According to r²SCAN, tetragonal AuNb2Pt (I4/mmm) has a resistivity times mean free path, ρλ (in the basal plane) of 8.121 10⁻¹⁶ Ω m² and a resistivity times mean free path, ρλ (along c) of 11.32 10⁻¹⁶ Ω m².